{"compound": "W2(PO4)3", "space_group": "P2_1/c", "method": "r2SCAN+U", "electron mass (at 9° from the normal to the ab plane) [m_e]": 25, "electron mass (at 9° from a) [m_e]": 45, "electron mass (along b) [m_e]": 48}
{"compound": "Cs2Cd3Cl8", "space_group": "C2/m", "method": "r2SCAN+rVV10", "electron mass (along b) [m_e]": 0.42, "electron mass (at 6° from c) [m_e]": 0.49, "electron mass (at 6° from the normal to the bc plane) [m_e]": 0.54}
{"compound": "Cs4PbMg3F12", "space_group": "R-3m", "method": "r2SCAN", "electron mass (in the ab plane) [m_e]": 0.82, "electron mass (along c) [m_e]": 3.4}
{"compound": "AsOBr", "space_group": "C2", "method": "r2SCAN+rVV10", "electron mass (along [10−1]) [m_e]": 0.26, "electron mass (along b) [m_e]": 1.8, "electron mass (at 27° from the normal to the ab plane) [m_e]": 2.4}
{"compound": "PuHBrCl", "space_group": "R3m", "method": "r2SCAN+rVV10", "electron mass (in the ab plane) [m_e]": 37}
{"compound": "K2Na4BiSb", "space_group": "P-6m2", "method": "r2SCAN+rVV10", "electron mass (in the ab plane) [m_e]": 0.099, "electron mass (along c) [m_e]": 0.070}
{"compound": "RbMgNiCl6", "space_group": "C2", "method": "r2SCAN+U+rVV10", "electron mass (along b) [m_e]": 2.1}
{"compound": "Y2Pd2O5", "space_group": "P4_2/m", "method": "r2SCAN", "electron mass (in the ab plane) [m_e]": 2.0, "electron mass (along c) [m_e]": 1.3}